Simulation summary

Cu2SnTe3 (Cmc21), +2% biaxial strain in the (001) plane, other dimensions held; GGA-PBEsol; density of states within about 0.4 eV of the Fermi energy 0.375 states/eV per atom; E(ε) − E(0) 7.660 meV/atom; avg. in-plane stress (+ = tension) 2.219 GPa
TaTiAl6 (Cmme), at 8 gigapascals; optPBE-vdW; density of states within about 0.4 eV of the Fermi energy 0.299 states/eV per atom
PrAg7O12 (Im-3), uniaxial strain ∥ [110]: +2.25%; HSE06; density of states within about 0.4 eV of the Fermi energy 0.207 states/eV per atom
MnFe3N4 (Amm2); r²SCAN; density of states within about 0.4 eV of the Fermi energy 0.694 states/eV per atom; energy relative to the ordered I-42m structure -1.397 meV/atom